Within r2SCAN+rVV10, the reaction Si-H + NH3 → Si-NH2 + H2 of one molecule with one Si-H bond in amorphous hydrogenated silicon carbonitride (a-SiCN:H) containing 39 at.% hydrogen (Si36N22C28H54 model) (at one 1.49 Å bond picked for a low product, with the attacked Si bonded to 1 H, 2 N and 1 C, and the leaving H to 1 Si, at the transition state) (remark: the glass is a bond-switching model; other bonds change too) is found to have a q_Bader(attacked Si) of 3.00 e, a Bader charge on the leaving H atom of -0.60 e, a Bader charge of the nitrogen from the molecule of -1.48 e and an AIM charge on the hydrogen atom being transferred of 0.43 e. Within r2SCAN+rVV10, the reaction Si-O + HBr → Si-Br + H-O of one molecule with one Si-O bond in organosilica glass (SiCOH) with Si:CH3 = 3:2 (model composition Si27C18O45H54) (at one 1.63 Å bond picked for a low transition state, with the attacked Si bonded to 3 O and 1 C, and the leaving O to 2 Si at an angle of 140° to the bond, before the molecule comes) (remark: the glass is a bond-switching model) is found to have a q_Bader(attacked Si) of 3.15 e and a Bader charge on the leaving O atom of -1.65 e. The reaction Si-H + H2 → Si-H + H2 of one molecule with one Si-H bond in a-SiC:H (42 at.% H, Si40C44H60) (at one 1.49 Å bond picked for a low transition state, with the attacked Si bonded to 1 H and 3 C, and the leaving H to 1 Si, before the molecule comes) was studied in r2SCAN+rVV10 (remark: the glass is a bond-switching model), where its q_Bader(attacked Si) equals 2.71 e and its Bader charge on the leaving H atom equals -0.67 e. Within r2SCAN+rVV10, the reaction Si-O + H2O → Si-OH + H-O of one molecule with one Si-O bond in SiO2 glass of ordinary density modelled by the bond-switching method (initial state with the molecule next to one 1.62 Å bond chosen for a low-lying TS, where the attacked Si has 4 O neighbors and the leaving O has 2 Si, at 122° to that bond) (remark: the glass is a bond-switching model) is found to have a q_Bader(attacked Si) of 3.27 e, a Bader charge on the leaving O atom of -1.61 e, a Bader charge of the oxygen from the molecule of -1.35 e and an AIM charge on the hydrogen atom being transferred of 0.67 e. Within r2SCAN+rVV10, the reaction Si-O + H2O → Si-OH + H-O of one molecule with one Si-O bond in OSG (SiCOH) with a Si-CH2-Si to Si-O-Si ratio of 1:3 (Si32C16O48H32 cell) (initial state with the molecule next to one 1.63 Å bond chosen for a low-lying TS, where the attacked Si has 4 O neighbors and the leaving O has 2 Si, at 134° to that bond) (remark: the glass is a bond-switching model) is found to have a q_Bader(attacked Si) of 3.27 e, a Bader charge on the leaving O atom of -1.64 e, a Bader charge of the oxygen from the molecule of -1.23 e and an AIM charge on the hydrogen atom being transferred of 0.60 e. Within r2SCAN+rVV10, the reaction Si-N + H2 → Si-H + H-N of one molecule with one Si-N bond in SiOCN glass (H atomic fraction 11%, model stoichiometry Si40O40N18C10H14) (at one 1.74 Å bond picked for a low transition state, with the attacked Si bonded to 1 O, 1 N and 2 C, and the leaving N to 1 H and 2 Si at angles of 113° and 121° to the bond, in the product) (remark: the glass is a bond-switching model) is found to have a q_Bader(attacked Si) of 2.87 e, a Bader charge on the leaving N atom of -1.61 e, a q_Bader(attacking H of the molecule) of -0.66 e and an AIM charge on the hydrogen atom being transferred of 0.43 e. Within r2SCAN+rVV10, the reaction Si-H + HBr → Si-Br + H2 of one molecule with one Si-H bond in hydrogenated amorphous silicon nitride (a-SiN:H, 20 at.% H, Si44N62H26 supercell) (at one 1.48 Å bond picked as typical, with the attacked Si bonded to 1 H and 3 N, and the leaving H to 1 Si, in the product) (remark: the glass is a bond-switching model) is found to have a q_Bader(attacked Si) of 3.00 e and a Bader charge of the bromine from the molecule of -0.69 e. The reaction Si-N + HBr → Si-Br + H-N of one molecule with one Si-N bond in amorphous Si2N2O (at one 1.78 Å bond picked as typical, with the attacked Si bonded to 1 O and 3 N, and the leaving N to 3 Si at angles of 123° and 123° to the bond, before the molecule comes) was studied in r2SCAN+rVV10 (remark: a learned potential made the glass), where its q_Bader(attacked Si) equals 3.12 e and its Bader charge on the leaving N atom equals -2.29 e. Within r2SCAN+rVV10, the reaction Si-O + H2O → Si-OH + H-O of one molecule with one Si-O bond in fluorinated silicate glass (SiOF) containing 7 at.% F (Si36F8O68 cell) (initial state with the molecule next to one representative site: d(Si–O) = 1.63 Å, ∠Si–O–Si = 130°, attacked Si neighbors 4 O, leaving O neighbors 2 Si) (remark: the glass is a bond-switching model) is found to have a q_Bader(attacked Si) of 3.27 e, a Bader charge on the leaving O atom of -1.63 e, a Bader charge of the oxygen from the molecule of -1.30 e and an AIM charge on the hydrogen atom being transferred of 0.63 e.